Simulation summary

## Hg3 Zr5 [I4/mcm], (101) facet
DFT-r2SCAN results
work function: 3.79 eV

## In10 O19 Sn2 [Cmc2₁]
DFT-HSE06 results
calculated least direct gap: 2.49 eV
calculated band gap with spin-orbit coupling: 2.49 eV
density: 5.80 g/cm³
energy above competing phases: 142 meV/atom

## Pd9 Si2 [Pnma], (010) facet
DFT-r2SCAN results
work function: 4.64 eV

## Co4 Ge7 Zr4 [I4/mmm], (100) facet
RPBE results
adsorption energy of H by RPBE: -0.91 eV